Calculated properties

crystal	system	theory	isotropic ⁹Be hyperfine coupling a [MHz]	axial ⁹Be hyperfine coupling b (A∥ = a + 2b) [MHz]	quadrupole coupling eQVzz/h of ⁹Be [MHz]	net spin on the atom (in its Voronoi cell) [electrons]
4H-CSi	pair made of Be incorporated on the Si sublattice and Be incorporated on the Si sublattice, 4H polytype, charge -1, spin 1/2, on the hexagonal site of Si and the hexagonal site of Si, about C1 symmetry, nucleus: Be with 3 C at 1.80 to 1.81 Å, part of the defect, 3.86 Å from the atom with the most spin	PBEsol on HSE06 geometries	0.29	-0.15	1.96	0.003
cubic diamond (C)	pair made of a Sn substitutional and a Be substitutional, charge -1, spin 1/2, about C3v symmetry, nucleus: Be with 6 C at 1.62 to 2.06 Å and 1 Sn at 1.96 Å, part of the defect and with the most spin	PBEsol on HSE06 geometries	-34.1	-3.85	1.65	0.198